crystal & system & method & remark & charge state stable throughout the band gap of amorphous In$_3$GaZn$_2$O$_8$ [e] \\
\hline
Ge on In's site near the interface of amorphous HfO2 on amorphous In3GaZn2O8 & 3.3 Å into the amorphous In3GaZn2O8 from interface 1 & HISS & one site in one model; shallow levels aren't counted & 1 \\
interstitial H atom in the vicinity of the a-Al$_2$O$_3$/a-In$_3$GaZn$_2$O$_8$ interface & 3.2 Å from interface 1 in a-Al$_2$O$_3$, bonded to 1 O for q = +1 and to 3 Al for q = -1 & HISS & one site in one model; shallow levels aren't counted & 1 \\